{"compound": "In2PtLi", "space_group": "Fm-3m, cubic", "method": "DFT (PBE)", "E_f [eV/atom]": -0.50}